DFT results

## Li2MgSe2 in P3m1, bands: hse06, direction: fastest, kelvin: 300, field: 100, length: 50
ensemble Monte Carlo (on r2SCAN's valleys corrected by HSE06) results
remark: with the atoms held under strain
electron peak velocity v$_{peak}$: 1.58 10⁷ cm/s
field strength at which the electron drift velocity rises to 90% of its maximum: 110 kV/cm
field strength at which the electron drift velocity v$_d$ peaks: 150 kV/cm
drop in electron drift velocity from its peak to its value at twice the peak field: 24 %
electron drift velocity at 100 kV/cm: 1.28 10⁷ cm/s
electron ⟨E⟩ at 100 kV/cm: 0.092 eV

## YBiO4 in C2/c, bands: hse06, direction: fastest, kelvin: 300, field: 300, length: 50
ensemble Monte Carlo (on r2SCAN's valleys corrected by HSE06) results
electron peak velocity v$_{peak}$: 2.01 10⁷ cm/s
field strength at which the electron drift velocity rises to 90% of its maximum: 250 kV/cm
drop in electron drift velocity from its peak to its value at twice the peak field: 18 %
electron drift velocity at 300 kV/cm: 1.93 10⁷ cm/s
electron ⟨E⟩ at 300 kV/cm: 0.182 eV
average electron transit velocity for the first 50 nm traveled in a 300 kV/cm field: 1.91 10⁷ cm/s

## CsYCd2Te4 in C2/m, bands: hse06, direction: fastest, kelvin: 300, field: 100, length: 50
ensemble Monte Carlo (on r2SCAN's valleys corrected by HSE06) results
remark: still rising where the simulation ends
electron peak velocity v$_{peak}$: 0.30 10⁷ cm/s

## Ca2MgTe3 in R-3m
ensemble Monte Carlo (on r2SCAN's valleys corrected by HSE06) results
remark: still rising where the simulation ends
electron peak velocity v$_{peak}$: 1.06 10⁷ cm/s

## Cd$_2$Si$_3$Se$_7$S in No. 1, bands: hse06, direction: fastest, kelvin: 300, field: 100, length: 50
ensemble Monte Carlo (on r2SCAN's valleys corrected by HSE06) results
electron peak velocity v$_{peak}$: 1.07 10⁷ cm/s
field strength at which the electron drift velocity rises to 90% of its maximum: 88 kV/cm
electron drift velocity at 100 kV/cm: 1.02 10⁷ cm/s
electron ⟨E⟩ at 100 kV/cm: 0.121 eV
average electron transit velocity for the first 50 nm traveled in a 100 kV/cm field: 1.02 10⁷ cm/s
μ$_e$ along the field (Monte Carlo): 170 cm2/V·s